Relaxed structures from a DFT study of these cases:
- H2 adsorbed on a full inhibitor layer of butanoic acid (bound by nPrCOOH → C4H7O2* + ½ H2; 5.6 per nm²) on bare TiN(100)
- the reaction C4H7O2* + H2 → nPrCOOH + H* at a full inhibitor layer of butanoic acid (bound by nPrCOOH → C4H7O2* + ½ H2; 5.6 per nm²) on bare TiN(100)

They can include metastable forms and reference structures, such as a clean host or a free molecule. Learned potentials proposed many of the starting structures, and made any amorphous part.

A slab (C36H64N80O18Ti80), relaxed in r2SCAN+rVV10 with the first 80 atoms held:
278
Lattice="13.3585 0 0 0 13.3585 0 0 0 30" pbc="T T F"
N 0 0 6
N 6.679 0 6
Ti 4.676 0.668 6
Ti 11.355 0.668 6
N 2.672 1.336 6
N 9.351 1.336 6
Ti 0.668 2.004 6
Ti 7.347 2.004 6
N 5.343 2.672 6
N 12.023 2.672 6
Ti 3.34 3.34 6
Ti 10.019 3.34 6
N 1.336 4.008 6
N 8.015 4.008 6
Ti 6.011 4.676 6
Ti 12.691 4.676 6
N 4.008 5.343 6
N 10.687 5.343 6
Ti 2.004 6.011 6
Ti 8.683 6.011 6
N 0 6.679 6
N 6.679 6.679 6
Ti 4.676 7.347 6
Ti 11.355 7.347 6
N 2.672 8.015 6
N 9.351 8.015 6
Ti 0.668 8.683 6
Ti 7.347 8.683 6
N 5.343 9.351 6
N 12.023 9.351 6
Ti 3.34 10.019 6
Ti 10.019 10.019 6
N 1.336 10.687 6
N 8.015 10.687 6
Ti 6.011 11.355 6
Ti 12.691 11.355 6
N 4.008 12.023 6
N 10.687 12.023 6
Ti 2.004 12.691 6
Ti 8.683 12.691 6
Ti 0 0 8.112
Ti 6.679 0 8.112
N 4.676 0.668 8.112
N 11.355 0.668 8.112
Ti 2.672 1.336 8.112
Ti 9.351 1.336 8.112
N 0.668 2.004 8.112
N 7.347 2.004 8.112
Ti 5.343 2.672 8.112
Ti 12.023 2.672 8.112
N 3.34 3.34 8.112
N 10.019 3.34 8.112
Ti 1.336 4.008 8.112
Ti 8.015 4.008 8.112
N 6.011 4.676 8.112
N 12.691 4.676 8.112
Ti 4.008 5.343 8.112
Ti 10.687 5.343 8.112
N 2.004 6.011 8.112
N 8.683 6.011 8.112
Ti 0 6.679 8.112
Ti 6.679 6.679 8.112
N 4.676 7.347 8.112
N 11.355 7.347 8.112
Ti 2.672 8.015 8.112
Ti 9.351 8.015 8.112
N 0.668 8.683 8.112
N 7.347 8.683 8.112
Ti 5.343 9.351 8.112
Ti 12.023 9.351 8.112
N 3.34 10.019 8.112
N 10.019 10.019 8.112
Ti 1.336 10.687 8.112
Ti 8.015 10.687 8.112
N 6.011 11.355 8.112
N 12.691 11.355 8.112
Ti 4.008 12.023 8.112
Ti 10.687 12.023 8.112
N 2.004 12.691 8.112
N 8.683 12.691 8.112
Ti 4.648 0.667 10.218
Ti 11.358 0.672 10.219
Ti 0.671 2.004 10.23
Ti 7.335 2.009 10.2
N 5.337 2.673 10.249
Ti 3.334 3.345 10.204
Ti 10.021 3.335 10.223
N 1.336 4.014 10.25
Ti 6.012 4.679 10.246
Ti 12.702 4.686 10.22
Ti 2.007 6.023 10.222
Ti 8.691 6.007 10.223
Ti 4.685 7.346 10.225
Ti 11.357 7.348 10.222
Ti 0.668 8.691 10.224
Ti 7.343 8.659 10.216
N 5.344 9.342 10.25
Ti 3.339 10.017 10.207
Ti 10.035 10.004 10.233
N 8.018 10.678 10.238
Ti 5.99 11.335 10.23
Ti 12.681 11.357 10.228
N 3.996 12.018 10.249
Ti 1.993 12.693 10.223
Ti 8.711 12.697 10.227
N 6.677 13.349 10.229
N 13.355 0.002 10.262
N 2.661 1.337 10.259
N 9.345 1.338 10.264
N 12.03 2.678 10.25
N 8.012 4.006 10.269
N 4.006 5.348 10.259
N 10.695 5.342 10.257
N 0.003 6.689 10.257
N 6.684 6.673 10.265
N 2.676 8.017 10.251
N 9.352 8.011 10.253
N 12.026 9.35 10.258
N 1.333 10.692 10.251
N 10.691 12.018 10.257
N 3.337 10.021 12.234
Ti 8.031 10.67 12.225
Ti 6.644 13.244 12.195
N 4.678 0.622 12.272
N 11.347 0.694 12.306
Ti 9.429 1.311 12.343
Ti 5.226 2.712 12.314
N 3.332 3.348 12.258
N 10.027 3.342 12.25
N 12.723 4.702 12.286
N 8.705 5.984 12.31
N 1.998 6.056 12.293
N 4.694 7.318 12.298
N 11.343 7.337 12.288
N 0.699 8.704 12.297
N 7.339 8.703 12.294
N 12.701 11.329 12.294
N 1.984 12.718 12.296
Ti 13.332 0.016 12.386
Ti 2.649 1.323 12.371
N 0.669 2.011 12.36
N 7.303 1.957 12.369
Ti 12.042 2.695 12.352
Ti 1.352 4.026 12.356
Ti 8.054 4.082 12.353
N 6.007 4.666 12.373
Ti 10.721 5.332 12.367
Ti 4.005 5.366 12.375
Ti 0.018 6.711 12.371
Ti 6.679 6.681 12.386
Ti 2.688 8.031 12.36
Ti 9.345 7.998 12.367
Ti 12.02 9.349 12.377
Ti 5.353 9.368 12.361
N 10.014 10.016 12.364
Ti 1.333 10.693 12.353
N 6.008 11.337 12.395
Ti 3.981 12.007 12.364
Ti 10.682 12.008 12.373
N 8.672 12.679 12.365
H 7.218 2.001 13.388
O 3.058 1.478 14.387
O 9.18 1.655 14.38
O 5.139 2.325 14.367
O 11.942 3.012 14.361
O 8.211 3.683 14.396
O 1.642 4.21 14.376
O 10.964 5.033 14.415
O 3.688 5.142 14.408
O 7.093 6.761 14.435
O 13.204 7.038 14.408
O 9.079 7.815 14.376
O 3.038 8.144 14.373
O 12.173 9.036 14.389
O 5.05 9.147 14.375
O 1.623 10.859 14.372
O 3.63 11.868 14.398
O 10.998 12.173 14.376
O 13.009 13.175 14.414
C 4.183 1.704 14.921
C 11.634 4.092 14.939
C 4.117 8.5 14.931
C 8.759 2.694 14.969
C 2.686 4.614 14.968
C 8.178 7.136 14.96
C 12.623 8.008 14.976
C 2.583 11.431 14.96
C 12.025 12.606 14.972
H 6.495 0.852 16.143
H 4.11 0.081 16.17
H 12.997 4.982 16.19
H 4.876 7.11 16.226
C 4.384 1.127 16.294
C 12.162 4.288 16.333
H 9.393 6.08 16.257
C 4.337 8.058 16.346
H 0.084 2.58 16.402
C 8.509 6.723 16.371
H 10.835 10.673 16.435
C 2.449 11.636 16.448
C 8.908 2.762 16.465
C 2.71 4.421 16.464
H 7.091 5.137 16.547
C 12.382 7.911 16.461
C 12.092 12.402 16.463
H 10.195 1.069 16.65
H 4.751 3.774 16.569
H 11.525 7.231 16.561
H 1.871 12.563 16.569
H 2.187 3.482 16.665
H 9.662 3.531 16.667
H 0.809 10.278 16.742
H 13.055 11.923 16.66
H 0.576 6.481 16.797
H 3.373 7.807 16.795
H 12.052 8.885 16.827
H 12.161 0.029 16.938
H 8.52 0.705 16.919
C 5.775 1.208 16.888
H 7.979 3.164 16.875
H 11.422 4.827 16.934
H 2.079 5.207 16.898
H 8.86 7.613 16.907
H 6.184 9.026 16.86
H 3.436 11.824 16.871
H 10.014 12.124 16.938
H 3.627 1.552 16.963
H 11.843 2.285 17.025
C 12.65 3.02 17.014
H 4.519 5.429 17.025
H 2.382 9.59 17.032
C 10.953 11.575 17.041
C 9.291 1.451 17.126
H 6.044 2.245 17.101
C 4.081 4.438 17.118
C 7.422 5.997 17.135
H 4.778 10.033 17.082
H 6.553 6.65 17.231
H 1.011 8.101 17.245
C 5.149 9.012 17.214
C 1.784 10.49 17.188
C 0.194 7.381 17.277
H 5.649 12.675 17.943
C 5.874 0.366 18.155
C 13.13 3.279 18.435
H 0.592 4.001 18.455
H 8.779 4.938 18.463
C 7.894 5.579 18.521
C 11.198 11.21 18.499
H 6.872 0.408 18.594
C 9.488 1.603 18.626
C 4.001 4.048 18.587
H 12.081 10.574 18.601
H 3.544 3.063 18.717
C 13.163 7.097 18.72
C 5.082 8.626 18.686
C 1.662 10.777 18.677
H 10.307 2.291 18.849
H 12.383 6.333 18.773
H 5.163 0.711 18.91
H 0.124 2.361 18.91
H 5.441 7.606 18.85
H 10.348 10.672 18.924
H 1.03 11.652 18.859
H 4.99 4.017 19.048
H 9.718 0.645 19.097
H 8.589 2.002 19.104
H 12.328 3.686 19.057
H 7.122 5.026 19.061
H 8.162 6.45 19.124
H 4.052 8.669 19.05
H 2.642 10.982 19.116
H 11.37 12.099 19.112
H 3.394 4.763 19.151
H 12.774 7.995 19.206
H 1.226 9.933 19.214
H 0.657 6.742 19.304
H 5.683 9.294 19.305
